Calculated properties

formula & space group & case & functional & remark & result \\
\hline
Si(110), with one H on each top Si atom & - & reacted Cl2 (split into 2 × Cl (on Si)), coverage 0.80 per nm² & r2SCAN on r2SCAN+rVV10 geometries & other products may be lower & adsorbate-induced vacuum level shift relative to the adsorbate-free surface 0.36 eV \\
rutile TiO$_{2}$ with 1 Ti replaced by La and 1 by V in a supercell of 16 formula units & - & lowest-energy configuration found, zero stress, space group P1 & PBEsol & not checked against measurements; the rutile cell is partly reconstructed; the rutile cell can't hold a distortion that may lower it & wavenumber of the lowest-lying optic mode at the Brillouin-zone centre (48-atom cell, no LO–TO splitting) 55 cm⁻¹; ω$_{max}$(Γ) (optical modes, 48-atom cell, no LO-TO splitting) 847 cm⁻¹ \\
adsorbed O atom on the Si-terminated (110) surface of Mo$_{3}$Si carrying 14.8 preadsorbed Si per nm² & - & 1.35 nm² surface supercell & RPBE//rev-vdW-DF2 & the same calculation in rev-vdW-DF2 missed its lab check on clean surfaces; the surface itself rearranges; the layer has a lower arrangement that the search missed & E$_{form}$ using H$_{2}$O gas and H$_{2}$ gas as references -1.21 eV; weakening of adsorption relative to the clean surface (positive if weaker) -0.96 eV \\
amorphous 1:4:1 indium-gallium-zinc oxide & - & In atom (bonded to 6 O; to 5 O without the defect; 2.58 Å from the defect) at interstitial H (charge -1; as a hydroxyl; nearest metals Ga at 2.4 Å, Ga at 2.4 Å, Ga at 2.5 Å, In at 2.6 Å and Ga at 2.8 Å) & r2SCAN & such values missed their lab check, which had only other elements; a learned potential made the glass; metals trap two of the electrons, and in HSE06 such forms are almost never as stable as charge +1; includes a lasting rearrangement of the glass & indium-115 quadrupolar coupling C_Q 184 MHz; quadrupolar asymmetry parameter η$_{Q}$ 0.47 \\
elementary step SiH$_{2}$I$_{2}$* → SiHI$_{2}$* + H* on NiSi(111) (Ni/Si termination, PF$_{3}$ precoverage 2.6 nm⁻²) & - & 1.16 nm² surface supercell & optB88-vdW//rev-vdW-DF2 & the same calculation in rev-vdW-DF2 missed its lab check on clean surfaces' barriers; the barrier may be too high, as the path starts above the reactants' lowest state; the layer rearranges into a higher form than its reference, and a lower one may exist; any barrier to entering the layer is left out & energy of the activated complex relative to the reactant in the gas phase 0.04 eV \\
plasma-free ALD of Ir metal on Ir(111) by successive pulses of Ir(CH$_{2}$CHCH$_{2}$)(CO)$_{3}$, O$_{3}$ and H$_{2}$ & - & doses: 10 Pa for 2 s then 100 Pa for 10 s then 100 Pa for 10 s, with 5 s purges & a mean-field microkinetic model on r2SCAN+rVV10//rev-vdW-DF2 (worse than guessing on published processes) & this model missed its lab check; the model has no sink for the precursor's carbon, so any that stays limits growth; self-limited growth; growth that counts as self-limited may still rise with the dose & net number of Ir atoms deposited per unit area per cycle at 300 °C 9.6 atoms/nm² \\
AlP (F-43m) with S on 3.12% of the P sites (7.6×10²⁰ cm⁻³) & - & periodic array of neutral dopants, at the undoped r2SCAN lattice, no spin-orbit coupling & LAK on r2SCAN geometries & not checked against measurements & electron Fermi energy (E$_{F}$ − E$_{c}$) from the unperturbed host band structure at the same carrier concentration 0.324 eV; g(E$_{F}$) of the undoped host in the rigid-band model at equal electron concentration 4.1e+21 per eV per cm³ \\
solid Co(C7H10N2)2(C8H5F3NO)2 (C7H10N2 has SMILES CN(C)c1ccncc1, C8H5F3NO has SMILES [O-]C(=Cc1ccccn1)C(F)(F)F) & - & 1 formula unit per primitive cell of the P$\bar{1}$ molecular crystal & rev-vdW-DF2 & this method missed its lab check on differences between like compounds; a free molecule has an imaginary mode; this functional's sublimation energies depend on the pseudopotentials & enthalpy change on sublimation at 298 K 223.9 kJ/mol \\
α-cristobalite SiO2(101) with 4.9 Si-CH3 per nm² & - & etch step (*O)3Si(CH3) + HF(g) + HF(g) → (*O)2SiF(CH3) + *OH + HF(g) (HF breaking the Si-O back bond, with a second HF as the proton's relay), 1.63 nm² cell & HSE06-D3(BJ)//r2SCAN+rVV10 with a ωB97M-V cluster correction & not checked against measurements & coadsorption energy E$_{coads}$ of both reactant molecules (negative = bound) -0.83 eV; net energy change from isolated reactants to isolated products 0.60 eV; E(adsorbed products) − E(separated reactants) 0.42 eV \\
reconstructed bare monoclinic HfO$_{2}$(001) with O then replaced by 2 Cl at 5.7 per nm² & - & recoil ejection of HfCl4 from the surface, whole-group outward normal kick of HfCl$_{4}$ (shared ligands counted), surface bonds 1 Hf-O + 2 Cl-Hf, Hf depth 1.98 Å below the highest atom, 1.06 nm² cell at 0 K & RPBE on r2SCAN geometries & not checked against measurements & energy cost of removing a neutral HfCl$_{4}$ group with both fragment and surface held rigid 2.40 eV \\
gaseous TaO(OMe)3 & - & name: trimethoxooxotantalum & G0W0@ωB97X-D3(BJ)//ωB97X-D3(BJ) & not checked against measurements & negative of the energy of occupied level 7 relative to vacuum, counted from the highest, degenerate levels grouped 16.0 eV; negative of the energy of occupied level 8 relative to vacuum, counted from the highest, degenerate levels grouped 22.3 eV; negative of the energy of occupied level 9 relative to vacuum, counted from the highest, degenerate levels grouped 26.1 eV; negative of the energy of occupied level 10 relative to vacuum, counted from the highest, degenerate levels grouped 30.6 eV \\
hydroxylated monoclinic ZrO2(-111), with 4.5 bridging OH per nm² & - & Cl atom (bonded to Si; one of 3 alike) of intact adsorbed Si2Cl6, coverage 0.75 per nm² & HSE06 ΔSCF on r2SCAN+rVV10 geometries & not checked against measurements; partly dissociated, with a bond stretched by over 18%; a bond of the surface opens & Cl 2p3/2 binding energy shift relative to Cl bonded to Si in gas-phase Si$_{2}$Cl$_{6}$ -2.37 eV \\
amorphous In-Zn oxide (In:Zn = 5:1) & - & O atom (bonded to 3 In and 1 Zn; 3.51 Å from the defect) at interstitial H (charge -1; as H on metal; nearest metals In at 1.9 Å, In at 2.0 Å, Zn at 2.7 Å, In at 2.9 Å and In at 3.5 Å) & LAK on r2SCAN geometries & such values missed their lab check; a learned potential made the glass; usually not the lowest form at this charge; includes a lasting rearrangement of the glass & ¹⁷O quadrupole coupling C_Q (eQV_zz/h) -2.44 MHz \\
CH$_{4}$* → CH$_{3}$* + H* step on Al$_{3}$Ti(110) with Al termination and 8.6 CH$_{3}$ per nm² preadsorbed & - & 1.4 nm² surface supercell & harmonic transition-state theory on optB88-vdW//rev-vdW-DF2 & the same calculation in rev-vdW-DF2 missed its lab check on clean surfaces' barriers; the surface itself rearranges; the layer rearranges into a lower form than its reference; an adsorbed state may be short-lived; the layer has a lower arrangement that the search missed; counts from the reactant's rearranged layer; the top may be too high, as its layer is in a higher form than the reactant's; the layer is metastable & log10 k$_{fwd}$ (s⁻¹) at 200 °C -19.5; log10 k$_{fwd}$ (s⁻¹) at 300 °C -14.4; log10 k$_{fwd}$ (s⁻¹) at 400 °C -10.8 \\
interstitial O near the interface of SiO2 on 4H-SiC(11-20) & - & 1.4 Å into the 4H-SiC from interface 1, bonded to 2 Si at charge +2, bonded to 3 Si at charge -2 & HSE06 & one site in one model; the defect moves or rebonds away from this site & net magnetic moment (spin only) in charge state -2 0.00 Bohr magnetons; closest-neighbor bond length of the O atom, to Si, charge state -2 1.674 Å; atomic charge of O in the intrinsic atomic orbital basis, charge state -2 -0.88 e \\
In(OH)$_{2}$Cl + H$_{2}$O → In(OH)$_{3}$ + HCl (gas-phase protonolysis) & - & - & collision-limit rate theory on ωB97M-V//ωB97X-D3(BJ) & this method missed its lab check on rates; no saddle was found, and the real rate may be far lower & log₁₀ of the upper-bound fraction of reactive collisions at 100 °C (infinite-pressure limit) -12.2; log₁₀ of the upper-bound fraction of reactive collisions at 200 °C (infinite-pressure limit) -9.7; log₁₀ of the upper-bound fraction of reactive collisions at 300 °C (infinite-pressure limit) -8.1; log₁₀ of the upper-bound fraction of reactive collisions at 400 °C (infinite-pressure limit) -6.9 \\
adlayer of iPr-amd on Al/Cu-terminated θ-CuAl2(101) & - & 1.88 nm² cell, iPr-amd: N,N'-diisopropylacetamidinate & RPBE//rev-vdW-DF2 & not checked against measurements; the surface itself rearranges & coverage-dependent average formation energy per adsorbate, θ = 2.1 nm⁻², relative to CH$_{4}$, NH$_{3}$ and H$_{2}$ in the gas phase 9.38 eV \\
β-ZrF$_{4}$(100) with one ZrF$_{4}$ adunit & - & reaction Zr* + 4 F* + 2 PEt3(g) → ZrF4(PEt3)2(g) at the added Zr atom (originally bonded to 6 F), surface unit cell of 1.54 nm² & HSE06-D3(BJ)//r2SCAN+rVV10 & not checked against measurements & overall reaction energy per atom removed -0.20 eV \\
hydroxylated α-Al2O3(0001), with 5.1 terminal OH and 5.1 bridging OH per nm² & - & B atom (in BCl2; bonded to 2 Cl, and to 2 O of the surface) of reacted BCl3 (split into BCl2 (on O) and Cl (on Al)), coverage 0.73 per nm² & HSE06 ΔSCF on r2SCAN+rVV10 geometries & not checked against measurements; other products may be lower & B 1s chemical shift referenced to the boron atom bonded to 3 Cl in the free BCl$_{3}$ molecule -1.23 eV \\
alpha-gallium nitride & - & Li–Zn defect pair (LiGa–ZnGa), N↑ − N↓ equivalent to 2 μB at q = +1 and 1 μB at q = 0 & DD-r2SCAN & - & ΔQ in the one-dimensional configuration coordinate diagram (+1/0) 2.11 amu^½ Å; maximum displacement of any atom between the q = +1 and q = 0 geometries 0.12 Å \\
clean Cu(111) surface & - & F atom (bonded to Nb; F-Nb 1.84 Å) of intact adsorbed NbF5, adsorbate coverage of 1.14 per nm² & RPBE ΔSCF on r2SCAN+rVV10 geometries & not checked against measurements; a charge-transfer final state, so the main line may lie higher & ΔE$_{B}$(F 1s) + Φ(adsorbate-free surface), relative to the average over 5 F bonded to Nb in gaseous NbF$_{5}$ -2.73 eV \\
gaseous NbMe3 & - & name: trimethylniobium & binary-encounter-Bethe (BEB) theory on G0W0 levels//ωB97X-D3(BJ) & not checked against measurements & 8 eV total electron ionisation (EI) cross-section 0.209 Å²; 10 eV total electron ionisation (EI) cross-section 0.844 Å²; 12 eV total electron ionisation (EI) cross-section 2.05 Å²; 15 eV total electron ionisation (EI) cross-section 4.26 Å²; 20 eV total electron ionisation (EI) cross-section 8.20 Å²; 30 eV total electron ionisation (EI) cross-section 13.2 Å² \\
4H-SiC & P63mc & S on C's site next to a vacancy of Si, on the hexagonal site of C and the quasi-cubic site of Si, net spin 1 μB at charge -1 and 0 μB at charge -2 & r2SCAN & such values missed their lab check & relaxation energy in charge state -1, from the equilibrium geometry of charge state -2 0.30 eV; Huang–Rhys S of the final charge state -1 after a vertical transition at the geometry of charge state -2 4.3; 1D effective phonon energy ħΩ, charge -1, -1/-2 CCD 59 meV; relaxation energy in charge state -2, from the equilibrium geometry of charge state -1 0.36 eV; Huang–Rhys S of the final charge state -2 after a vertical transition at the geometry of charge state -1 5.0; 1D effective phonon energy ħΩ, charge -2, -1/-2 CCD 64 meV \\
polar orthorhombic (Pca21) ZrO2 with Tb on 18.8% of the cation sites and compensating vacancies on 4.69% of the O sites & - & stress-free, one quasi-random Zr26Tb6O61 cell, single domain, axis 1 the long one and 3 along the polarization as counted from fluorite & r2SCAN+rVV10 & the polar phase is strongly distorted; a more distorted form of the stress-free polar phase is lower & e33 (clamped-ion) 0.42 C m⁻²; internal-relaxation part of the piezoelectric stress coefficient e33 -0.73 C m⁻²; unrelaxed-ion elastic constant C33 416 GPa \\